Computed values

Heusler Fe2TiSb was studied in r2SCAN meta-GGA, where its net spin moment equals 0.00 μB per atom.

NaInO2 (R-3m) was studied in r2SCAN meta-GGA, where its electronic contribution to the dielectric constant from r2SCAN equals 3.58.

Within r2SCAN+rVV10, CdP2O6 (C2/c) is found to have a volumetric mass density of 3.75 g/cm3, an energy relative to the most stable decomposition products of 59 meV/atom and a cohesive energy (E_coh) of 4.99 eV atom⁻¹. Measurements on CdP2O6 (orthorhombic, P212121) find a density of 3.88 g/cm³ (X-ray diffraction).

Within r2SCAN meta-GGA, a Mg2Ag(001) slab (I4/mmm) is found to have a vacuum work function of 3.30 eV.

Within r2SCAN+U, double perovskite Sr2MnTeO6 (P21/c) is found to have a largest local moment of 4.19 μ_B, a spontaneous magnetization of 0.00 T and an energy by which FM order is favored over the best competing order of -28 meV per magnetic atom.

Within DFT (PBE), BaIrP (P213) is found to have a net spin moment of 0.00 μB per atom.

Within r2SCAN meta-GGA, CsNaCO3 (C2221) is found to have a formation enthalpy of -1.83 eV atom⁻¹.

Within VASP (vdW-DF2), the GeH3I system is found to have a magnitude of the lattice energy of 54.0 kJ/mol, a molar volume Vm of 65.6 cm³/mol and a density (calc.) of 3.09 g/cm3.

Ruddlesden-Popper K3Zn2F7 was studied in r2SCAN meta-GGA, where its formation enthalpy equals -2.86 eV atom⁻¹.

ScHfF7 (Cmmm) was studied in r2SCAN meta-GGA, where its V/N equals 13.8 A^3/atom.

Hf(HPO3)2 (P21/c) was studied in DD-r2SCANH with spin-orbit coupling, where its energy by which the lowest direct gap exceeds the band gap with the DD-r2SCANH functional equals 0.00 eV.

a LaPt(100) slab (Fm-3m) was studied in DFT (PBE), where its vacuum work function equals 3.18 eV.